DFT results

Within PBEsol ΔSCF on r2SCAN+rVV10 geometries, an N atom (in C4H12N2Zr; bonded to 2 C and Zr; accepting an H bond from O; one of 2 alike) of the adsorbed product of the step O-H* + O-Zr(NMe2)3* → (O)2Zr(NMe2)2* + HNMe2 (earlier: Zr(NMe2)4 binds at O-H and loses NMe2 as HNMe2) on hydroxylated α-Al2O3(0001), with 15.3 bridging OH per nm² (coverage 0.73 per nm²) (remark: not checked against measurements; the product may have lower forms) is found to have a N 1s core-level shift relative to N bonded to 2 C and Zr in gas-phase Zr(NMe2)4 of -1.25 eV.
A vacancy–vacancy defect pair (VSi–VSi) in diamond cubic Si (charge +1, spin 1/2, about C2h symmetry, nucleus: Si with 4 Si at 2.35 to 2.37 Å, 5.91 Å from the atom with the most spin, mean of 4 alike) was studied in r2SCAN on HSE06 geometries (remark: the ground state is unsure; not the lowest state that a search found; the isotropic part lacks core polarization), where its isotropic hyperfine constant a(²⁹Si) equals -8.47 MHz and its anisotropic part b of the silicon-29 hyperfine interaction (where A∥ = a + 2b) equals -1.40 MHz.